[HSE06 on r²SCAN geometries] InGaZnO4 (amorphous), Ga atom (bonded to 5 O; 3.60 Å from the defect) at an O vacancy (charge 0; the missing O was bonded to 2 In, 1 Ga and 1 Zn; nearest metals In at 2.1 Å, Zn at 2.2 Å, In at 2.3 Å, Ga at 2.4 Å and Zn at 3.3 Å) (remark: such values missed their lab check; a learned potential made the glass): quadrupole coupling C_Q of ⁷¹Ga = -17.0 MHz